DFT results

Q: What does r²SCAN+U give for Sr₂YFeO₅ [Cmc2₁]?
A: The maximum sphere-projected spin moment is 3.72 Bohr magnetons and the altermagnetic stabilisation energy, min E_other − min EAM is -80 meV per magnetic atom.

Task: estimate the r²SCAN result for Sc3Ag2C [Cmmm].
Answer: spontaneous magnetization 0.11 T and degree of spin polarisation at the Fermi energy -17 %

Task: estimate the r²SCAN result for HfZr2Rh2CuAl3 [Amm2].
Answer: average volume per atom 16.8 A^3/atom

Task: estimate the r²SCAN+U shifted to the HSE06 gap result for U3O8 [Cmmm].
Answer: theoretical energy difference ΔE (absorption onset minus band gap) 0.11 eV, direct-transition absorption onset at α = 10 × 10⁴ cm⁻¹ 3.24 eV, direct absorption coefficient at 589 nm 0.00 per μm and ideal solar cell efficiency η (thickness L = 0.5 μm, direct absorption) 5.1 %

Task: estimate the r²SCAN result for Ti₄ZnAl₄ [I4/mmm].
Answer: average volume per atom 15.9 A^3/atom

Task: estimate the r²SCAN+rVV10 result for Pb₃(XeF₂)₁₁(PF₆)₆ [C2/m].
Answer: Pb 6s orbital occupancy per atom 1.9, centroid of the occupied Pb 6s PDOS (E_VBM = 0) -3.71 eV, Pb 6p orbital occupancy per atom 0.6, centroid of the occupied Pb 6p PDOS (E_VBM = 0) -3.87 eV, P 3p orbital occupancy per atom 0.8 and centroid of the occupied P 3p PDOS (E_VBM = 0) -5.72 eV

Task: estimate the r²SCAN result for Ta₂NbW [P4/mmm].
Answer: (ρλ)_max (worst transport axis) 5.93 ×10⁻¹⁶ Ω m²

Task: estimate the r²SCAN result for Ta₂CrRu [P4/mmm].
Answer: electronic density of states N(EF) with SO coupling 0.33 per eV per atom and cohesive energy with SOC 6.42 eV atom⁻¹